Computed values

When Nb5N6 (P63/mcm) is calculated with r2SCAN, the magnetic moment per atom is 0.0 μB/atom.
When a (010)-oriented surface of monoclinic CuNb2O6 is calculated with r2SCAN, the ionization potential (IP) is 6.7 eV.
When LaAgOTe (P4/nmm) is calculated with r2SCAN+rVV10, the bulk elastic modulus is 71 GPa.
When a (11-1)-oriented surface of CaAu6 (C2/c) is calculated with r2SCAN, the surface energy γ is 0.9 J m-2.